Calculated properties

We ran PBE on K5AgTe3 (space group P-62m, hexagonal) and found that its mean atomic volume is 45.1 Å³/atom.
We ran PET-OMAD-S (machine-learned potential) on Cd6TeS2Se3 (space group Cm) and found that its mean atomic volume is 26.1 Å³/atom.